First-principles data

Crystal & Space group & Case & Method & Formation energy [eV atom⁻¹] & measured \\
\hline
calcium monotelluride & #187 & NSP calculation & r2SCAN+rVV10 & -1.7 & CaTe (NaCl type, Fm-3m): formation enthalpy -65 kcal/mol, or -1.41 eV/atom (298 K) \\